compound, space group, system, functional, remark, result
GaAl2As3, Cc, "O on As's site, site 4a at 0.37 0.25 0.63", r2SCAN with HSE06 band edges, further charges may be stable, FWHM at 300 K of the luminescence from hole capture by a centre of charge -1 0.46 eV
orthorhombic Y2MoTe3O12, "Pnma, No. 62", "neutral oxygen vacancy, 8d (0.16, 0.51, 0.04), O-rich chemical potentials", r2SCAN+rVV10, -, unrelaxed formation energy E_f 3.46 eV; ΔM_tot 0.0 Bohr magnetons
orthorhombic Cs2TlBr5, "Pnma, No. 62", "(001) surface plane, outermost layer CsBr3, subsurface Tl, from the bulk band edges", r2SCAN+rVV10, -, ionization energy 6.28 eV
monoclinic MgZn7O8, "Cm, No. 8", "zinc vacancy, at (0.09, 0, 0.67), Wyckoff 2a", r2SCAN with HSE06 band edges, -, unpaired-spin count for q = -1 1; unpaired-spin count for q = -2 0.00
Si, -, platinum substitutional paired with a lithium interstitial defect, HSE06, at or just beyond a band edge in HSE06, (2+/+) charge transition level above the VBM 0.01 eV; (2+/+) charge transition level below the CBM 1.13 eV
HfO2, -, "neutral O vacancy (on the site with bonds of Hf 2.14, Hf 2.16, Hf 2.24, Hf 2.25 Å), monoclinic, charge 0", r2SCAN, this method missed its lab check, formation energy relative to ½ O2(g) 6.76 eV
orthorhombic perovskite SrHfO3, "Pnma, No. 62", aluminum dopant on a hafnium site, r2SCAN with HSE06 band edges, -, emission FWHM at 300 K for electron capture in charge state 0 0.68 eV
orthorhombic Ga2GeO5, "Cmcm, No. 63", aluminum dopant on a germanium site, HSE06, further charges may be stable, (+/-) charge transition level above the VBM 1.33 eV; (+/-) charge transition level below the CBM 3.22 eV